Simulation summary

Task: estimate the BEEF-vdW result for tin-site arsenic (site 2 of 4) in monoclinic La3Ru2Sn7 (P2/m) (1 in 14) (remark: doubtful: it includes the strain energy of another functional's geometry).
Answer: substitution energy -0.43 eV

Q: What does MS-B86bl give for orthorhombic MgZr3 (Pmmn)?
A: The density of states within about 0.2 eV of the Fermi level is 0.941 states/eV per atom.

Q: What does HSE06 give for orthorhombic ordered ZnSn0.5Si0.5N2 (Pmn2_1)?
A: The volume is 11.7 Å³/atom.

Task: estimate the HSE06 result for a (100) slab of tetragonal AgZn2GaO4 (I-42m) (12.0 Å film).
Answer: calculated smallest direct gap 1.850 eV